Calculated properties

At the HSE06 level, trigonal Al3Ti3Si2C4 (P-3m1, no. 164) shows a calculated bandgap energy of 0.00 eV.
In the lab, InP (F-43m) shows a band gap of 1.42 eV (zincblende, direct). According to r²SCAN50, cubic indium phosphide (F-43m, no. 216) has a calculated bandgap energy of 3.73 eV.
At the rVV10 level, trigonal Nb2TiPtS8 (P3m1, no. 156) (+2.4% biaxial strain in the (0001) plane, other dimensions held) shows a calculated bandgap energy of 0.00 eV.
According to HSE06, orthorhombic CuKO (Cmcm, no. 63) has a calculated bandgap energy of 2.56 eV.
When unstrained TiS2 (1T, P-3m1) is measured, the band gap is 0.17 eV. At the r²SCAN level, cubic titanium disulfide (Fd-3m, no. 227) (-1.5% biaxial strain in the (110) plane) shows a calculated bandgap energy of 0.00 eV.
At the GLLB-SC level, BaSrGe (F-43m) (on the lattice of BaSrSi) shows a calculated bandgap energy of 0.78 eV.
According to HSEsol, tetragonal PdPtFeTa (I-4m2, no. 119) (-1% biaxial strain in the (001) plane) has a calculated bandgap energy of 0.00 eV.
At the r²SCAN0 level, monoclinic Sc3YO8 (Cm, no. 8) (+0.8% biaxial strain in the (010) plane) shows a calculated bandgap energy of 6.40 eV.